{"compound": "orthorhombic cadmium stannate (Cd2SnO4)", "space_group": "#55", "system": "-2.4% (100) biaxial strain", "method": "GW (G0W0@r²SCAN)", "computed band gap [eV]": 1.87}
{"compound": "tetragonal Ti6Nb4CoPd", "space_group": "#139", "system": "+1.5% (110) biaxial strain", "method": "DFT (LDA)", "volume [Å³/atom]": 15.6}
{"compound": "TiCuAl2", "space_group": "P4mm", "method": "DFT-r2SCAN", "formation energy [eV/atom]": -0.21}
{"compound": "hexagonal NbNiB", "space_group": "#189", "method": "DFT (LDA)", "remark": "doubtful: the average over energy may be far from the value at the Fermi level itself, and can even change the other way", "density of states within about 0.2 eV of the Fermi level [states/eV per atom]": 0.458}